Simulation summary

We ran the study of a defect (r2SCAN, against HSE06's band edges) on Zn in an interstitial position in ordered Sr$_{0.75}$Ca$_{0.25}$O in Pm-3m and found that its defect formation energy E$_f$ (E$_F$ at midgap, most favorable chemical potentials) is 2.61 eV and its ΔE$_f$ of the interstitial (E$_F$ at mid-gap, μ of the pure element) is 2.58 eV.

When B on C's site in 6H-SiC in P63mc is calculated with the study of a defect (r2SCAN, against HSE06's band edges), the defect formation energy E$_f$ (E$_F$ at midgap, most favorable chemical potentials) is 1.53 eV.

When Ti-site Cr in ordered Zr$_{0.75}$Ti$_{0.25}$O$_2$ in I-42m is calculated with the study of a defect (r2SCAN, against HSE06's band edges), the defect formation energy E$_f$ (E$_F$ at midgap, most favorable chemical potentials) is 0.41 eV.

We ran the study of a defect (r2SCAN, against HSE06's band edges) on Sn-site Cr in V$_4$SnO$_{12}$ in C2 and found that its defect formation energy E$_f$ (E$_F$ at midgap, most favorable chemical potentials) is 0.94 eV.